| formula | case | method | remark | activation energy of permeation (per atom, from F2 gas) [eV] |
|---|---|---|---|---|
| an extra F atom in amorphous Ru72B28 | in one cell, at the highest saddle of the easiest endless path, with nearby atoms Ru 2.05, B 2.18, Ru 2.23, Ru 2.26, Ru 2.27, Ru 2.48 Å away, without zero-point energy | r²SCAN | not checked against measurements; for H in metallic glasses such barriers are mostly above the measured ones; a learned potential made the glass | 1.32 |